r2SCANh run on BaLaCuTiO6 (P4/mmm), species: O2, start: crystal finished: weight fraction released as O2 in the first step = 1.7 %
r²SCAN run on InCd7Mg23CuO32 (Cm), (010) facet finished: surface energy σ = 1.3 J/m^2
r²SCAN run on AuPt3Ti3ScGe4 (Pmm2) finished: V/N = 18 Å3/atom
r²SCAN run on CdSr2S3 (P-3m1), (01-11) facet finished: surface energy σ = 0.6 J/m^2
r2SCAN+rVV10 run on Hf6BaN8 (Pmm2) finished: calculated E_gap = 0.2 eV
HSE06 run on KH2S3 (P-1) finished: calculated E_gap = 3.2 eV
r²SCAN run on Pt4Th3 (R-3), (01-12) facet finished: surface energy σ = 1.3 J/m^2
r2SCAN+rVV10, against HSE06's band edges run on LiBe2InTe4 (I-4), interstitial H finished: E_C − E_D = 1.02 eV, acceptor CTL w.r.t. VBM = 1.01 eV, depth of the defect's deepest level from the nearer band edge = 1.01 eV, ΔE_form(H_i, q = +1) at the VBM = 1.03 eV
r²SCAN run on Ba2Zr3Ir7Pt2Al5 (P4mm) finished: total magnetic moment per atom = 0.0 μB/atom
r2SCAN-L run on GaCsO2 (I-42d), element: Ga finished: average absolute NMR shielding of gallium-71 = 1551 ppm, site-to-site spread in ⁷¹Ga NMR shielding = 0 ppm
r2SCAN+rVV10 run on Al3AsP2 (Cc) finished: total magnetic moment per atom = 0.0 μB/atom
r2SCAN+rVV10 run on Mg4ZnSe5 (R3m), neutral Zn vacancy, Zn-rich finished: defect formation enthalpy ΔH_f = 4.0 eV
GGA-PBEsol run on SmOI (P4/nmm) finished: f → unoccupied band transition energy within Hubbard-I = 7.1 eV
r2SCAN+rVV10 run on Mg2CuLiRb2Te3Se (P1) finished: bulk modulus B_0 = 25 GPa
HSE06 run on Al2Cd3F12 (Ia-3d) finished: calculated lowest direct bandgap = 6.77 eV
r2SCAN+rVV10 run on Cs2Ca2BiSb (P4/nmm) finished: E_f = -1.0 eV per atom
r²SCAN run on Ga2Os3Hf2 (I4/mmm) finished: E_f = -0.6 eV per atom
r²SCAN run on W2ZrB3 (Cmcm) finished: calculated E_gap = 0.0 eV
HSE06 run on Sn2Sr3Se5 (C2/m) finished: calculated E_gap = 2.1 eV
PBEsol, with faces that a learned potential relaxed and DFT didn't run on GaNaSi2Te6 (I4/mcm) finished: E_form of a 5 nm particle from MLFF-relaxed slabs not re-relaxed in DFT = -0.149 eV per atom
r2SCANh run on Al16InAg15Te8S24 (P1) finished: V/N = 24 Å3/atom
r²SCAN run on Ni3Co5B4 (Amm2) finished: shear elastic modulus = 127 GPa, elastic modulus (E) = 329 GPa
r²SCAN run on Rh4GeB (Pnma), (102) facet finished: WF = 4.9 eV
r²SCAN run on SnZr4Hf6O21 (P-1) finished: shear elastic modulus = 79 GPa, elastic modulus (E) = 206 GPa